DFT results

formula & system & functional & remark & result \\
\hline
monoclinic (P21/c) HfO2 with Sc on 12.5% of the cation sites and Ta on 12.5% of the cation sites & stress-free, one quasi-random Hf24Sc4Ta4O64 cell & r2SCAN+rVV10 & - & mean static permittivity (at fixed strain) 18.3; lowest principal static permittivity (at fixed strain) 14.8; middle principal static permittivity (at fixed strain) 19.1; highest principal static permittivity (at fixed strain) 20.9 \\
monoclinic (P21/c) ZrO2 & clamped to the polar phase's (101) plane at -3% biaxial strain, in its own lowest orientation & r2SCAN+rVV10 & not checked against measurements; the monoclinic phase is strongly distorted & mean static permittivity (at fixed strain) 24.4; static permittivity normal to the film (at fixed strain, with its long axis at about 45° to the film's normal, its twofold axis in the film's plane and the normal within its acute angle) 22.0; mean optical permittivity 4.88; lowest principal static permittivity (at fixed strain) 17.4; middle principal static permittivity (at fixed strain) 22.1; highest principal static permittivity (at fixed strain) 33.7 \\
polar orthorhombic (Pca21) HfO2 with Sc on 12.5% of the cation sites and F on 6.25% of the anion sites & stress-free, one quasi-random Hf28Sc4O60F4 cell & DFT (PBEsol) & - & mean static permittivity (at fixed strain) 21.2; static permittivity along the long axis a (at fixed strain) 19.2; static permittivity along b (at fixed strain) 22.3; static permittivity along the polar axis c (at fixed strain) 22.2 \\
polar orthorhombic (Pca21) HfO2 with Gd on 6.25% of the cation sites and compensating vacancies on 1.56% of the O sites & (001) film, -3% epitaxial strain, one Hf30Gd2O63 SQS supercell & DFT-LDA & not checked against measurements & mean static permittivity (at fixed strain) 20.2; static permittivity normal to the film (at fixed strain) 22.1; mean optical permittivity 5.15; static permittivity along the long axis a (at fixed strain) 17.5; static permittivity along b (at fixed strain) 21.0; static permittivity along the polar axis c (at fixed strain) 22.1 \\
polar orthorhombic (Pca21) ZrO2 with Ta on 3.12% of the cation sites and N on 1.56% of the anion sites & stress-free, one quasi-random Zr31TaO63N cell & r2SCAN meta-GGA & - & mean static permittivity (at fixed strain) 26.3; static permittivity along the long axis a (at fixed strain) 22.0; static permittivity along b (at fixed strain) 28.4; static permittivity along the polar axis c (at fixed strain) 28.4 \\
tetragonal (P42/nmc) ZrO2 with Si on 6.25% of the cation sites & clamped to the polar phase's (111) plane at 0% biaxial strain, in its own lowest orientation, one quasi-random Zr30Si2O64 cell & DFT-LDA & the same calculation in r2SCAN+rVV10 missed its lab check; functionals disagree widely & mean static permittivity (at fixed strain) 34.7; static permittivity normal to the film (at fixed strain, with its fourfold axis at about 55° to the film's normal) 32.0; lowest principal static permittivity (at fixed strain) 24.0; middle principal static permittivity (at fixed strain) 38.1; highest principal static permittivity (at fixed strain) 42.2 \\
BaZrO3 (perovskite) & (001) film at +3% biaxial strain, space group Ima2, pseudocubic axes a ≤ b, single domain at 0 K and fixed strain & r2SCAN+rVV10 with PBEsol's Born charges and ε∞ & not checked against measurements; functionals disagree on how polar it is; the cell is polar, so this may be a frozen ferroelectric's response; its symmetry isn't settled & mean static permittivity 412; static permittivity normal to the film 37.2; static permittivity along a 600; static permittivity along b 600; static permittivity along c 37.2 \\
P42/nmc-phase ZrO2 whose cation sites are 6.25% Ga and whose O sites are 1.56% vacant, the vacancies compensating the dopant & on a (111) polar-phase template at +3% epitaxial strain, in its own energetically favored orientation, one Zr30Ga2O63 quasirandom configuration & DFT (PBEsol) & the same calculation in r2SCAN+rVV10 missed its lab check; the tetragonal cell is distorted, and is tetragonal only on average & mean static permittivity (at fixed strain) 44.7; static permittivity normal to the film (at fixed strain, with its fourfold axis at about 55° to the film's normal) 31.1; lowest principal static permittivity (at fixed strain) 20.3; middle principal static permittivity (at fixed strain) 37.6; highest principal static permittivity (at fixed strain) 76.2 \\
ZrO2 in the tetragonal P42/nmc phase with 9.38% germanium substitution on the cation sublattice & σ = 0, single SQS configuration, Zr29Ge3O64 & HSE06 hybrid DFT & the same calculation in r2SCAN+rVV10 missed its lab check; the cell is held, and may deform if free & mean static permittivity (at fixed strain) 42.2; lowest principal static permittivity (at fixed strain) 18.6; middle principal static permittivity (at fixed strain) 46.5; highest principal static permittivity (at fixed strain) 61.4 \\
RP-phase Ca3Hf2O7 & (001) film at +2% biaxial strain, space group Cmc21, the ideal Ruddlesden-Popper cell's axes a ≤ b, single domain at 0 K and fixed strain & DFT (PBEsol) & not checked against measurements & mean static permittivity 26.0; static permittivity normal to the film 18.9; static permittivity along a 29.5; static permittivity along b 29.5; static permittivity along c 18.9 \\
polar o-Hf0.25Zr0.75O2 with 6.25% of the cations replaced by Ge & σ = 0, single SQS configuration, Zr23Hf7Ge2O64 & r2SCAN+rVV10 & - & mean static permittivity (at fixed strain) 25.7; static permittivity along the long axis a (at fixed strain) 20.1; static permittivity along b (at fixed strain) 28.3; static permittivity along the polar axis c (at fixed strain) 28.9 \\
P42/nmc-phase HfO2 whose cation sites are 6.25% Mg and whose O sites are 3.12% vacant, the vacancies compensating the dopant & on a (001) polar-phase template at 0% epitaxial strain, in its own energetically favored orientation, one Hf30Mg2O62 quasirandom configuration & r2SCAN+rVV10 & this method missed its lab check; the tetragonal cell is distorted, and is tetragonal only on average & mean static permittivity (at fixed strain) 31.3; static permittivity normal to the film (at fixed strain, with its fourfold axis in the film's plane) 35.8; lowest principal static permittivity (at fixed strain) 19.1; middle principal static permittivity (at fixed strain) 33.8; highest principal static permittivity (at fixed strain) 41.1 \\
tetragonal (P42/nmc) Hf0.5Zr0.5O2 with Mg on 3.12% of the cation sites, compensating vacancies on 1.56% of the O sites and uncompensated vacancies on 3.12% of the O sites & stress-free, one quasi-random Zr16Hf15MgO61 cell & r2SCAN meta-GGA & the same calculation in r2SCAN+rVV10 missed its lab check; the tetragonal cell is distorted, and is tetragonal only on average; the cell is held, and may deform if free & mean static permittivity (at fixed strain) 39.8; lowest principal static permittivity (at fixed strain) 20.7; middle principal static permittivity (at fixed strain) 38.4; highest principal static permittivity (at fixed strain) 60.1 \\
polar orthorhombic (Pca21) Hf0.5Zr0.5O2 with In on 18.8% of the cation sites and compensating vacancies on 4.69% of the O sites & σ = 0, single SQS configuration, Hf13Zr13In6O61 & HSE06 hybrid DFT & the polar phase is strongly distorted; a more distorted form of the stress-free polar phase is lower & mean static permittivity (at fixed strain) 25.7; static permittivity along the long axis a (at fixed strain) 22.5; static permittivity along b (at fixed strain) 26.1; static permittivity along the polar axis c (at fixed strain) 28.3 \\
monoclinic (P21/c) ZrO2 with Si on 12.5% of the cation sites, with the dopants filling adjacent cation planes in turn, normal to the polar phase's c axis & stress-free, Zr28Si4O64 cell & HSE06 hybrid DFT & the monoclinic phase is strongly distorted & mean static permittivity (at fixed strain) 19.2; lowest principal static permittivity (at fixed strain) 16.4; middle principal static permittivity (at fixed strain) 19.1; highest principal static permittivity (at fixed strain) 22.2 \\
tetragonal (P42/nmc) Hf0.5Zr0.5O2 with Ba on 6.25% of the cation sites and compensating vacancies on 3.12% of the O sites & clamped to the polar phase's (111) plane at -2% biaxial strain, in its own lowest orientation, one quasi-random Hf15Zr15Ba2O62 cell & r2SCAN+rVV10 & this method missed its lab check; the tetragonal cell is distorted, and is tetragonal only on average & mean static permittivity (at fixed strain) 25.5; static permittivity normal to the film (at fixed strain, with its fourfold axis at about 55° to the film's normal) 26.1; lowest principal static permittivity (at fixed strain) 23.9; middle principal static permittivity (at fixed strain) 25.6; highest principal static permittivity (at fixed strain) 27.0 \\
tetragonal P42/nmc Hf0.5Zr0.5O2 with Y and W substituting 12.5% and 6.25% of the cations, respectively & σ = 0, single SQS configuration, Hf13Zr13Y4W2O64 & r2SCAN+rVV10 & this method missed its lab check; the tetragonal cell is distorted, and is tetragonal only on average & mean static permittivity (at fixed strain) 37.8; lowest principal static permittivity (at fixed strain) 20.7; middle principal static permittivity (at fixed strain) 40.4; highest principal static permittivity (at fixed strain) 52.4 \\
polar orthorhombic (Pca21) ZrO2 with Cr on 12.5% of the cation sites and compensating vacancies on 3.12% of the O sites & σ = 0, single SQS configuration, Zr28Cr4O62 & HSE06 hybrid DFT & - & mean static permittivity (at fixed strain) 24.4; static permittivity along the long axis a (at fixed strain) 21.5; static permittivity along b (at fixed strain) 24.7; static permittivity along the polar axis c (at fixed strain) 27.0 \\
P42/nmc-phase HfO2 whose cation sites are 3.12% Ba and whose O sites are 1.56% vacant, the vacancies compensating the dopant & on a (111) polar-phase template at -3% epitaxial strain, in its own energetically favored orientation, one Hf31BaO63 quasirandom configuration & r2SCAN meta-GGA & the same calculation in r2SCAN+rVV10 missed its lab check; the tetragonal cell is distorted, and is tetragonal only on average & mean static permittivity (at fixed strain) 26.7; static permittivity normal to the film (at fixed strain, with its fourfold axis at about 55° to the film's normal) 30.8; lowest principal static permittivity (at fixed strain) 20.0; middle principal static permittivity (at fixed strain) 28.4; highest principal static permittivity (at fixed strain) 31.6 \\
P42/nmc-phase HfO2 whose cation sites are 12.5% In and whose O sites are 3.12% vacant, the vacancies compensating the dopant & σ = 0, single SQS configuration, Hf28In4O62 & DFT (PBEsol) & the same calculation in r2SCAN+rVV10 missed its lab check; the tetragonal cell is distorted, and is tetragonal only on average; the cell is held, and may deform if free & mean static permittivity (at fixed strain) 33.8; lowest principal static permittivity (at fixed strain) 23.4; middle principal static permittivity (at fixed strain) 35.7; highest principal static permittivity (at fixed strain) 42.3 \\
ZrO2 (polar orthorhombic, No. 29) doped with Ba and W on 6.25% and 6.25% of the cation sites respectively & σ = 0, single SQS configuration, Zr28Ba2W2O64 & r2SCAN meta-GGA & the polar phase is strongly distorted; linear only in small fields; functionals disagree widely & mean static permittivity (at fixed strain) 55.2; static permittivity along the long axis a (at fixed strain) 25.6; static permittivity along b (at fixed strain) 45.2; static permittivity along the polar axis c (at fixed strain) 94.9 \\
tetragonal (P42/nmc) ZrO2 with Ge on 12.5% of the cation sites, with the dopants filling adjacent cation planes in turn, normal to the polar phase's c axis & stress-free, Zr28Ge4O64 cell & DFT-LDA & the same calculation in r2SCAN+rVV10 missed its lab check & mean static permittivity (at fixed strain) 29.9; lowest principal static permittivity (at fixed strain) 22.2; middle principal static permittivity (at fixed strain) 33.2; highest principal static permittivity (at fixed strain) 34.5 \\
tetragonal-phase ZrO2 (P42/nmc) with substitutional nitrogen on 3.12% of the anion sublattice and 1.56% of oxygen sites left empty as compensating vacancies & lattice-matched to the (111) plane of the polar phase at -2% biaxial strain, in its own lowest-energy orientation, Zr32O61N2 supercell & DFT-LDA & the same calculation in r2SCAN+rVV10 missed its lab check & mean static permittivity (at fixed strain) 38.8; static permittivity normal to the film (at fixed strain, with its fourfold axis at about 55° to the film's normal) 48.5; lowest principal static permittivity (at fixed strain) 21.7; middle principal static permittivity (at fixed strain) 34.7; highest principal static permittivity (at fixed strain) 60.0 \\
monoclinic (P21/c) HfO2 with Mn on 3.12% of the cation sites and compensating vacancies on 1.56% of the O sites & stress-free, one quasi-random Hf31MnO63 cell & r2SCAN meta-GGA & - & mean static permittivity (at fixed strain) 17.5; lowest principal static permittivity (at fixed strain) 14.7; middle principal static permittivity (at fixed strain) 18.2; highest principal static permittivity (at fixed strain) 19.5 \\